Calculated properties

When BaGe2Te5 (I-42m) is calculated with r2SCAN+rVV10, the formation energy is -0.45 eV per atom.
When Be8BC3 (Pm-3m) is calculated with r²SCAN, the resistivity at 300 K of a square wire 8 nm wide in r2SCAN is 25.0 μΩ cm.
When the (30-32) surface of Zr3Ru2CuIn3 (P-62m) is calculated with r²SCAN, the work function is 4.06 eV.
When Ru2Ir2BeSi2 (Pnma) is calculated with PBEsol, the rise of the highest Raman-active line for 1% of linear compression is 24.1 cm⁻¹.
We ran r2SCAN, with independent particles on Pd19Pt2Au6O30 (Immm) and found that its film's extinction coefficient k at 193 nm is 1.53 and its film's refractive index n at 193 nm is 2.01.
When TbScGeSiH2 (Amm2) is calculated with r²SCAN, the phonon-limited resistivity at 300 K is 28.1 μΩ cm.
We ran r2SCAN+rVV10 on ordered GaTe0.5Se0.5 (P6_3mc) and found that its bulk modulus is 29 GPa.
When Li3PbBi3ZnCl16 (P-4) is calculated with r2SCAN+rVV10, the magnetic moment is 0.00 μB per atom.
We ran r2SCAN+U on BaCoTeO6 (P312) and found that its magnetic moment is 0.00 μB per atom.
When the (10-11) surface of NiTiTe2 (P-3m1) is calculated with r²SCAN, the surface energy is 0.29 J/m².
We ran DD-RSH-CAM on aluminium vanadate (AlVO4) (Cmm2) and found that its calculated band gap is 3.95 eV.
We ran Meep, on r2SCAN+D4 with the gap of HSE06 on Cd2Te3I2Br2 (P-3m1) and found that its wire-grid extinction ratio at 193 nm is 32.6 dB and its wire-grid transmittance at 193 nm is 28 %.
We ran r2SCAN+U on Li5Cu3Ti4O12 (C2/m) and found that its static dielectric constant is 23.2.
We ran r2SCAN, harmonic on YCuZn4 (P-6m2) (element: Zn) and found that its lowest optical phonon at Γ (negative if imaginary) by r2SCAN is 82 cm⁻¹, its highest phonon at Γ without the LO shift by r2SCAN is 254 cm⁻¹, its lowest phonon among the waves that double the cell (negative if imaginary) by r2SCAN is 56 cm⁻¹, its most imaginary phonon (negative, or 0 if there is none) by r2SCAN is 0 cm⁻¹, its top of the phonon spectrum by r2SCAN is 279 cm⁻¹ and its mean phonon frequency by r2SCAN is 144 cm⁻¹.
When Sc2CoCu (Fm-3m) is calculated with a learned potential, at 300 K with vibrations, on a structure that the potential relaxed and DFT didn't, the volume at 300 K with vibrations by a learned potential is 16.25 Å³ per atom.
When cubic K2Cd2(SO4)3(111) is calculated with r²SCAN (remark: perhaps lowered by a distortion), the surface energy is 0.64 J/m².
We ran the Bethe-Salpeter equation for an X-ray absorption spectrum (on r2SCAN's bands) on RuC2O2F2 (Cmce) and found that its cross-section at the first peak of the O K edge by the Bethe-Salpeter equation is 6.85 Mb.
We ran Boltzmann equation in r2SCAN+rVV10 on ordered MoSe1.5S0.5 (P-6m2) (temperature: 300) and found that its mean lattice thermal conductivity in r2SCAN with dispersion forces at 300 K is 38.8 W/(m K), its lattice thermal conductivity in its worst direction at 300 K by the Boltzmann equation in r2SCAN is 1.29 W/(m K), its ratio of the best direction's lattice thermal conductivity to the worst's at 300 K by the Boltzmann equation in r2SCAN is 44.76, its mean width of the phonons, as a share of their frequency, at 300 K by the Boltzmann equation in r2SCAN is 0.28 % and its share of the lattice thermal conductivity that is tunnelling between modes at 300 K by the Boltzmann equation in r2SCAN is 0.12 %.
We ran HSE06 on cubic aluminum antimonide and found that its calculated least direct gap is 2.25 eV, its density is 4.20 g/cm³ and its energy above competing phases is -289 meV/atom. Experiment gives it a smallest direct gap of 2.3 eV (zincblende, 295 K, critical point E0, electroreflectance) and a density of 4.26 g/cm³ (300 K).
We ran HSE06 with spin-orbit coupling where it matters, at 300 K on Ca2HfSnN4 (C2/m) and found that its density-of-states mass of the electrons in HSE06 is 1.00 mₑ.
We ran r2SCAN+rVV10 on PbHfCl6 (C2/c) and found that its formation energy is -1.88 eV per atom.
When La3SnO2 (I4/mmm) is calculated with r2SCAN+rVV10, the density is 6.69 g/cm³, the energy above competing phases is 14 meV/atom, the cohesive energy is 6.09 eV/atom and the states at Fermi level is 0.35 per eV per atom.
When ordered CuGa0.5Al0.5Te2 (I-4) is calculated with r2SCAN+rVV10, the lattice thermal conductivity along a at 300 K by the Boltzmann equation in r2SCAN is 12.19 W/(m K), the lattice thermal conductivity along b at 300 K by the Boltzmann equation in r2SCAN is 12.19 W/(m K), the lattice thermal conductivity along c at 300 K by the Boltzmann equation in r2SCAN is 12.00 W/(m K), the free path beyond which half of the heat is carried at 300 K by the Boltzmann equation in r2SCAN is 272.1 nm, the mean lattice thermal conductivity with one isotope of each element at 300 K by the Boltzmann equation in r2SCAN is 12.38 W/(m K) and the share of the heat-carrying phonons' scattering that is by four-phonon collisions at 300 K by the Boltzmann equation in r2SCAN is 16.3 %.
We ran PBE0 on Sr(N3)F (P-6m2) and found that its static dielectric constant is 11.6.
We ran G0W0 from r2SCAN, with spin-orbit coupling where it matters, averaged at 300 K, over all directions on KNbSe2 (P6_3/mmc) and found that its mean electron mass by G0W0 is 0.85 mₑ.
When VMoTe2Cl2 (P3m1) is calculated with r2SCAN+rVV10, the largest atomic moment is 2.42 μB, the magnetisation is 0.00 T and the lead of parallel spins over the best other order is -70 meV per magnetic atom.
When NaAgIn2Se4 (P2/m) is calculated with r2SCAN+rVV10, the magnetic moment is 0.00 μB per atom.
We ran r2SCAN+rVV10 on GeSb2Te (P63mc) and found that its bulk modulus is 30 GPa.
When Mg2Fe3GeSi2N8 (P1) is calculated with r²SCAN, the volume is 11.0 Å³ per atom.
When Cs7AgPb8 (Pa-3) is calculated with r2SCAN+rVV10, the magnetic moment is 0.00 μB per atom.
When BeRh2O4 (Fd-3m) is calculated with r²SCAN, the shear modulus is 105 GPa and the Young's modulus is 272 GPa.
We ran r2SCAN+U on NiTe2O5 (Pnma) (temperature: 300) and found that its share of the heat-carrying phonons' scattering that is by four-phonon collisions at 300 K by the Boltzmann equation in r2SCAN+U is 11.1 % and its free path beyond which half of the heat is carried at 300 K by the Boltzmann equation in r2SCAN+U is 30.7 nm.